{"compound": "reaction MoCp(CO)2(NO)* → Mo(cyclo[CCHCHCHCH])(CO)2(NO)* + H* on Mo(111)", "method": "r²SCAN+rVV10//rev-vdW-DF2", "remark": "the same calculation in rev-vdW-DF2 missed its lab check; the barrier may be too low, as DFT didn't follow the whole path; it probably has a faster way to split", "energy barrier for the surface reaction from the adsorbed initial state [eV]": 1.12, "apparent activation barrier, referenced to the gas-phase reactant [eV]": -5.11}
{"compound": "gaseous WO2(OMe)2", "system": "name: dimethoxodioxotungsten", "method": "r²SCAN-D4//ωB97X-D3(BJ)", "remark": "not checked against measurements", "first vertical ionization energy [eV]": 10.13, "IE_ad [eV]": 9.84, "adiabatic electron affinity EA_ad [eV]": 0.73, "negative-ion vertical detachment energy [eV]": 1.97}
{"compound": "the reaction CH3NH2* → CH2NH2* + H* on Ru/Si-terminated CsCl-type RuSi(110)", "method": "RPBE//rev-vdW-DF2", "remark": "not checked against measurements", "ΔE_rxn (species adsorbed separately) [eV]": 0.77}
{"compound": "bare ruthenium(0001)", "system": "reaction HfCp(NMe2)3 → Hf(C5H5)(NMe2)2* + NMe2* (HfCp(NMe2)3 = (cyclopentadienyl)tris(dimethylamido)hafnium) at a full inhibitor layer of 1,3-dimethylimidazol-2-ylidene (bound by IMe → C5H7N2* + ½ H2; 3.8 per nm²), less one molecule per cell,, in-plane cell area 1.57 nm², pressure of the gas 10 Pa", "method": "transition-state theory on optB88-vdW//r²SCAN+rVV10", "remark": "not checked against measurements; with estimated vibrations", "common logarithm of the forward reaction rate coefficient (per second, from the adsorbed state) at 250 °C": -19.6}